Computed values

Q: What does HSE06+SOC give for holes in antiperovskite Ni3InN?
A: The 600 K Seebeck coefficient when doped to 1e+18 carriers per cubic centimeter is 15 uV/K, the 600 K Seebeck coefficient when doped to 1e+19 carriers per cubic centimeter is 15 uV/K, the 600 K Seebeck coefficient when doped to 1e+20 carriers per cubic centimeter is 15 uV/K and the 600 K Seebeck coefficient when doped to 1e+21 carriers per cubic centimeter is 16 uV/K.

Task: estimate the HSE result for holes in KPrPdO3 [C2/m, No. 12].
Answer: 600 K Seebeck coefficient when doped to 1e+18 carriers per cubic centimeter 794 uV/K, 600 K Seebeck coefficient when doped to 1e+19 carriers per cubic centimeter 596 uV/K, 600 K Seebeck coefficient when doped to 1e+20 carriers per cubic centimeter 397 uV/K and 600 K Seebeck coefficient when doped to 1e+21 carriers per cubic centimeter 196 uV/K

Q: What does HSE06+SOC give for electrons in CaHPO4 [P1]?
A: The 600 K Seebeck coefficient when doped to 1e+18 carriers per cubic centimeter is -498 uV/K, the 600 K Seebeck coefficient when doped to 1e+19 carriers per cubic centimeter is -302 uV/K and the 600 K Seebeck coefficient when doped to 1e+20 carriers per cubic centimeter is -128 uV/K.

Q: What does HSE06+SOC give for electrons as charge carriers in AsS2 [P-1, No. 2]?
A: The 600 K Seebeck coefficient when doped to 1e+18 carriers per cubic centimeter is -696 uV/K, the 600 K Seebeck coefficient when doped to 1e+19 carriers per cubic centimeter is -498 uV/K, the 600 K Seebeck coefficient when doped to 1e+20 carriers per cubic centimeter is -302 uV/K and the 600 K Seebeck coefficient when doped to 1e+21 carriers per cubic centimeter is -125 uV/K.